Calculated properties

We ran vdW-DF-cx on Ru3Ni (P4/mmm) and found that its N(E) within ~0.2 eV of EF is 1.344 states/eV per atom and its average Fermi velocity is 3.875 10⁵ m/s.
We ran SOGGA11 on rhombohedral Ag2O (silver oxide) (R-3m) (+2.4% biaxial strain in the (0001) plane) and found that its N(E) within ~0.2 eV of EF is 0.670 states/eV per atom, its E_strained − E_unstrained is 2.119 meV per atom and its avg. in-plane stress (+ = tension) is 1.383 GPa.
When monoclinic AuW2 (C2/m) is calculated with r2SCAN+rVV10, the N(E) within ~0.2 eV of EF is 0.668 states/eV per atom.
When tetragonal AlGaTe2 (P4/nmm) (-1.5% biaxial strain in the (001) plane, other dimensions held) is calculated with r2SCAN (remark: doubtful: the k-mesh, or the interpolation on it, may be too coarse), the N(E) within ~0.2 eV of EF is 0.412 states/eV per atom.
We ran LDA+SOC on tetragonal Al2CoFe (P4/mmm) and found that its N(E) within ~0.2 eV of EF is 0.794 states/eV per atom, its maximum atom-resolved spin moment is 0.414 μB and its max. abs. orbital moment on a single atom is 0.043 μB.
We ran rVV10 on monoclinic Mn2V6Zr (C2/m) and found that its N(E) within ~0.2 eV of EF is 1.098 states/eV per atom.
We ran SCAN+rVV10 on orthorhombic CuNbPtW (Pmm2) (at 8 GPa) and found that its N(E) within ~0.2 eV of EF is 0.615 states/eV per atom and its average Fermi velocity is 4.182 10⁵ m/s.
When orthorhombic BaCuOS (Pmmm) is calculated with LDA, the N(E) within ~0.2 eV of EF is 0.421 states/eV per atom and the average Fermi velocity is 4.289 10⁵ m/s.
When rhombohedral C4CrTi3 (R-3m) is calculated with SCAN+rVV10, the N(E) within ~0.2 eV of EF is 0.316 states/eV per atom, the spin polarisation of the electronic states near the Fermi level is 51.39 % and the maximum atom-resolved spin moment is 1.845 μB.
When orthorhombic InPSTe2 (Imm2) (at 2 GPa) is calculated with LDA, the N(E) within ~0.2 eV of EF is 0.400 states/eV per atom.
When tetragonal CrMn8 (I4/mmm) is calculated with r2SCAN (remark: doubtful: a missing or small moment may come from starting with too little spin, or none), the N(E) within ~0.2 eV of EF is 1.221 states/eV per atom.
When monoclinic Co2GeSi (Cm) (+1.6% uniaxial strain along [001]) is calculated with vdW-DF3-opt2, the N(E) within ~0.2 eV of EF is 0.533 states/eV per atom.
We ran r2SCAN on hexagonal AlFeU (P-62m) (remark: doubtful) and found that its N(E) within ~0.2 eV of EF is 1.246 states/eV per atom, its spin polarisation of the electronic states near the Fermi level is 47.19 % and its maximum atom-resolved spin moment is 2.301 μB.
We ran TASK on hexagonal Co2In3Zr3 (P-62m) and found that its N(E) within ~0.2 eV of EF is 0.469 states/eV per atom.
We ran PBEsol on tetragonal MoPt7 (I4/mmm) and found that its N(E) within ~0.2 eV of EF is 1.197 states/eV per atom.
We ran PBEsol+SOC on Sc3FeIn (Pm-3m) (on the lattice of La3FeIn) and found that its N(E) within ~0.2 eV of EF is 1.131 states/eV per atom and its maximum atom-resolved spin moment is 0.002 μB.
We ran PBEsol+D3(BJ)+SOC on WGe2 (I4/mmm) (+1.2% biaxial strain in the (110) plane) and found that its N(E) within ~0.2 eV of EF is 0.307 states/eV per atom and its average Fermi velocity is 4.422 10⁵ m/s.
When orthorhombic Cu3Ni (Pmm2) is calculated with PBEsol, the N(E) within ~0.2 eV of EF is 0.569 states/eV per atom and the average Fermi velocity is 4.474 10⁵ m/s.
When WMoO5 (Amm2) (at 2 GPa) is calculated with LAK, the N(E) within ~0.2 eV of EF is 0.284 states/eV per atom.
When rhombohedral Fe3Mn2Ni3 (R-3m) is calculated with r2SCAN, the N(E) within ~0.2 eV of EF is 0.753 states/eV per atom, the spin polarisation of the electronic states near the Fermi level is -58.91 % and the maximum atom-resolved spin moment is 3.521 μB.
We ran PBEsol on orthorhombic Co3Ni2PtW2 (Pmm2) (-1.5% uniaxial strain along [001]) and found that its N(E) within ~0.2 eV of EF is 0.799 states/eV per atom, its E_strained − E_unstrained is 2.517 meV per atom and its uniaxial stress (tension positive) is -4.378 GPa.
When rhombohedral Ru5W2 (R-3m) (+2.4% biaxial strain in the (0001) plane, other dimensions held) is calculated with vdW-DF3-opt1, the N(E) within ~0.2 eV of EF is 1.189 states/eV per atom.
We ran HSE06 on In4NP2Sb (Pmm2) and found that its N(E) within ~0.2 eV of EF is 0.069 states/eV per atom.
We ran r2SCAN+SOC on tetragonal Ge4Pd3Sr2Zn (P-4m2) (+0.5% uniaxial strain along [001]) and found that its N(E) within ~0.2 eV of EF is 0.426 states/eV per atom, its E_strained − E_unstrained is 0.169 meV per atom and its uniaxial stress (tension positive) is 0.345 GPa.
We ran PBEsol on orthorhombic Ge2HfNi (Pmn21) (+3% biaxial strain in the (100) plane) and found that its N(E) within ~0.2 eV of EF is 0.412 states/eV per atom, its E_strained − E_unstrained is 15.05 meV per atom and its avg. in-plane stress (+ = tension) is 4.988 GPa.
When tetragonal BCd3N3 (P4/mmm) is calculated with r2SCAN, the N(E) within ~0.2 eV of EF is 0.079 states/eV per atom, the Voigt–Reuss–Hill shear modulus is 34.76 GPa, the VRH Young's modulus is 94.97 GPa, the C11 is 208.9 GPa, the C12 is 88.99 GPa and the C13 is 72.05 GPa.
We ran r2SCAN on tetragonal Sb4Sc5Se (I4/m) (-0.75% uniaxial strain along [100]) and found that its N(E) within ~0.2 eV of EF is 0.260 states/eV per atom, its E_strained − E_unstrained is 0.580 meV per atom and its uniaxial stress (tension positive) is -0.974 GPa.
When orthorhombic GeSiTiZr (Pmmm) is calculated with PBEsol, the N(E) within ~0.2 eV of EF is 0.513 states/eV per atom and the average Fermi velocity is 4.217 10⁵ m/s.
When hexagonal N5Nb2Ta2V (P-6m2) (-3% biaxial strain in the (0001) plane) is calculated with r2SCAN, the N(E) within ~0.2 eV of EF is 0.045 states/eV per atom, the E_strained − E_unstrained is 49.86 meV per atom and the avg. in-plane stress (+ = tension) is -26.52 GPa.
We ran MVS on orthorhombic Pd2Pt2Si (Cmmm) (on the lattice of Ni2Pd2Si) and found that its N(E) within ~0.2 eV of EF is 0.407 states/eV per atom.
We ran mBEEF on orthorhombic Mo3Zr (Immm) and found that its N(E) within ~0.2 eV of EF is 0.609 states/eV per atom and its average Fermi velocity is 5.955 10⁵ m/s.
When CdAsI (P21/m) is calculated with r2SCAN+D3(BJ), the N(E) within ~0.2 eV of EF is 0.176 states/eV per atom, the Voigt–Reuss–Hill shear modulus is 7.27 GPa, the VRH Young's modulus is 19.51 GPa and the Poisson's ratio (Hill) is 0.342.